DFT results

Within hybrid DFT (HSE06), the (100) facet of orthorhombic Co₂LaAsN (space group Cmcm) (slab thickness = 3.7 Å) (remark: doubtful) is found to have a work function of 3.3 eV.
Within DFT (r2SCAN), a neutral F vacancy in Rb2PdF2Cl2 (space group Pmm2) (28-atom cell, from the pure elements) is found to have a formation energy of 4.1 eV.
CaPd4In2 (space group I4/mcm) was studied in HISS, where its density of states within about 0.4 eV of the Fermi level equals 0.334 states/eV per atom.
Within DFT (PBEsol), orthorhombic GaIn₄P₄As (space group Imm2) is found to have an electron effective mass of 0.04 electron masses.
The (001) surface of CuPtSb (space group Cmce) (9.7 Å film) was studied in DFT (r2SCAN), where its mean distance to the nearest neighbour equals 2.588 Å, its distance between the film's outermost nuclei equals 9.437 Å and its shortest distance between two atoms equals 2.530 Å.
Within hybrid DFT (HSE06), the (001) facet of monoclinic Pt-Ni compound Pt₅Ni₇ (space group C2/m) (slab thickness = 11.0 Å) (remark: doubtful: the cells may be in different spin or electronic states, so their differences needn't come from the stated change) is found to have a magnetic moment of 0.7 μB per atom.
Within OFR2, the neutral N_Al defect in AlHf₂N MAX phase (32-atom supercell, elemental reference states) (remark: doubtful: it includes the strain energy of another functional's geometry) is found to have a formation energy of 1.0 eV.
Within BEEF-vdW, the (110) facet of tetragonal Sc-Co-Ag compound Sc₅CoAg₄ (space group P4/mmm) (slab thickness = 9.2 Å) (remark: doubtful: it includes the strain energy of another functional's geometry) is found to have a surface energy of 1.2 J/m².
tetragonal NbMoO₅ (niobium molybdenum oxide) (space group P4/nmm) was studied in PBEsol+U, where its density of states within about 0.4 eV of the Fermi level equals 0.302 states/eV per atom.
Within rMS-RPBEl, the (101̄1) facet of trigonal In₂Se (indium selenide) (space group P3̄m1) (slab thickness = 8.9 Å) is found to have a work function of 3.6 eV.
Within hybrid DFT (HSE06), tetragonal RbLiTe (rubidium lithium telluride) (space group P4/nmm) is found to have a volume of 32 Å³ per atom.
Within hybrid DFT (HSE06), the (112̄0) facet of rhombohedral InSnSb (indium tin antimonide) (space group R3m) (slab thickness = 4.2 Å) is found to have a work function of 4.6 eV.
Within hybrid DFT (HSE06), the Ta_Sc defect (10-fold site) in monoclinic Sc₃FeSi₃ (scandium iron silicide) (space group C2/m) (1 of 18 replaced) is found to have a density of states within about 0.4 eV of the Fermi level of 0.379 states/eV per atom.
A (101) film of Ag2Cu3 (about 8 Å thick, with In for the outermost Ag) was studied in vdW-DF-cx, where its work function equals 4.1 eV.
The Zr_Sn defect in tetragonal Sn₂TiO₄ (tin titanium oxide) (space group P4₂/mbc) (1 of 8 replaced) was studied in MS-B86bl (remark: doubtful: it includes the strain energy of another functional's geometry), where its substitution energy equals -2.0 eV.
The (11-20) surface of Mg2Pb3S3Se2 (space group R-3m) (6.0 Å film) was studied in EV93, where its electron affinity equals 3.6 eV.